HSE06 gives the Y vacancy (V(Y)) in C-type yttrium(III) oxide (charge -2, spin 1/2, on the Y site with 6 O at a mean 2.28 Å, about C1 symmetry, nucleus: Y with 6 O at 2.11 to 2.41 Å, 2.41 Å from the atom with the most spin) (remark: this charge is never the stable one; the isotropic part lacks core polarization) an isotropic HFCC of ⁸⁹Y of 5.30 MHz and an A_dip(⁸⁹Y) (A∥ = A_iso + 2A_dip) of -0.68 MHz.